Computed values

Compound; Symmetry; System; Theory; Calculated bandgap [eV]; experimental value
CdMg2Te4Zn; Pmm2; under +2.25% shear between [010] and [100]; MN12-SX; 2.3; -
BaNiO3; P63mc; +2.4% uniaxial strain along [1-100]; HSE06; 3.2; -
Al4Pt5W; P4/mmm; -; LDA; 0.0; -
AlSeSi; R-3m; -; HSEsol; 1.7; -
Zn3Pb2SiP6; C2; -; mTASK; 0.5; -
AuBaMg2Zn; I4mm; -; HISS; 0.0; -
Ba2CdSeO6; Fm-3m; -; GW (G₀W₀@r2SCAN); 1.8; -
bismuthinite (Bi2S3); Pnma; -; HSE06+D3(BJ); 2.0; band gap 1.3 eV (direct)
LiNbO3-type zinc metatitanate; -; -; PBEsol+DMFT; 4.0; ZnTiO3 (R-3): band gap 3.1 eV
AlBNP; Pmm2; -1% biaxial strain in the (010) plane; HSE06; 0.0; -
Cs2F4Nb; I4/mmm; -; HSE06; 0.0; -
HgPb3Te6Zn2; C2/m; constrained to the Pb3Sn2HgTe6 lattice; PBEsol; 0.0; -